First-principles data

Q: What does r2SCAN+rVV10 with HSE06 band edges give for vacancy-ordered double perovskite Cs₂ZrCl₆(110) covered by ferroelectric orthorhombic ZrO₂(110)?
A: The VBO (ZrO₂ relative to Cs₂ZrCl₆) is 1.08 eV and the CBO (ZrO₂ relative to Cs₂ZrCl₆) is 1.66 eV.

Task: estimate the r2SCAN+rVV10 with HSE06 band edges result for Fm-3m PbSe(111) on Immm CsO(010).
Answer: VBO (PbSe relative to CsO) 0.335 eV and CBO (PbSe relative to CsO) -2.58 eV

Q: What does r2SCAN+rVV10 with HSE06 band edges give for cubic Si(110) covered by orthorhombic Pb₂OClF(111), lattice match 2?
A: The VBO (Pb₂OClF relative to Si) is -1.99 eV and the CBO (Pb₂OClF relative to Si) is 0.231 eV.

Task: estimate the r2SCAN+rVV10 with HSE06 band edges result for chalcopyrite AgAlTe₂(110) covered by cubic KCl(100).
Answer: VBO (KCl relative to AgAlTe₂) -2.70 eV and CBO (KCl relative to AgAlTe₂) 1.93 eV

Task: estimate the r2SCAN+rVV10 with HSE06 band edges result for orthorhombic ScAlN₂(110) [wurtzite (10-10)] covered by zinc-blende AlSb(110).
Answer: VBO (AlSb relative to ScAlN₂) 2.43 eV and CBO (AlSb relative to ScAlN₂) -0.221 eV

Task: estimate the r2SCAN+rVV10 with HSE06 band edges result for tetragonal BaSrTi₂O₆(110) [perovskite (100)] covered by tetragonal AgAuF₄(100).
Answer: VBO (AgAuF₄ relative to BaSrTi₂O₆) 0.256 eV and CBO (AgAuF₄ relative to BaSrTi₂O₆) -0.749 eV

Task: estimate the r2SCAN+rVV10 with HSE06 band edges result for fergusonite GdNbO₄(010) covered by cubic ZnS(110) (remark: 4f levels left out).
Answer: VBO (ZnS relative to GdNbO₄) 2.28 eV and CBO (ZnS relative to GdNbO₄) 0.499 eV

Q: What does r2SCAN+rVV10 with HSE06 band edges give for P63mc CdS(11-20) on I4/mmm Ba4Sb2O(101)?
A: The VBO (CdS relative to Ba₄Sb₂O) is -2.34 eV and the CBO (CdS relative to Ba₄Sb₂O) is -1.10 eV.